First-principles data

Au2MnIn (space group Fm-3m) by r2SCAN meta-GGA => centre of the filled Au d states -5.17 eV